Calculated properties

* Sc₂Si [P4/nmm]: DFT-PBEsol resistivity from phonons at 300 K (in the basal plane) 56.24 μΩ cm, resistivity from phonons at 300 K (along c) 67.38 μΩ cm, electron-phonon coupling constant λ 0.317, electrons' mean free path at 300 K 3.544 nm
* WCoIrRh [I4̄m2]: DFT-r2SCAN density of states within about 0.2 eV of the Fermi level 0.441 states/eV per atom, mean Fermi velocity 5.302 10⁵ m/s, spin polarisation near the Fermi level -6.86 %, largest spin moment on one atom 1.799 μB